{"compound": "reaction Ir(EtCp)(cod)* → Ir(cyclo[C(CHCH3)CHCHCHCH])(cod)* + H* on Ir(211) precovered with 7.7 O per nm²", "system": "1.82 nm² cell, cod: 1,5-cyclooctadiene", "method": "RPBE//rev-vdW-DF2", "barrier height from the adsorbed reactant to the transition state [eV]": 1.29}
{"compound": "the reaction RhCl(CO)2* → Rh(CO)2* + Cl* on Rh(211) precovered with 7.5 NH per nm²", "system": "1.07 nm² cell", "method": "r2SCAN+rVV10//rev-vdW-DF2", "remark": "the same calculation in rev-vdW-DF2 missed its lab check on clean surfaces' barriers; the layer rearranges into a higher form than its reference, and a lower one may exist; an adsorbed state may be short-lived; the slab's lower magnetic state isn't used", "barrier height from the adsorbed reactant to the transition state [eV]": 0.00}
{"compound": "reaction Ru(chd)(CO)3* → Ru(cyclo[CH2CHCHCHCHCH])(CO)3* + H* on Ru(10-15)", "system": "chd: 1,3-cyclohexadiene", "method": "RPBE//rev-vdW-DF2", "remark": "the barrier may be far too high, as the path may not begin at the reactant's lowest pose; it probably has a faster way to split", "barrier height from the adsorbed reactant to the transition state [eV]": 1.72}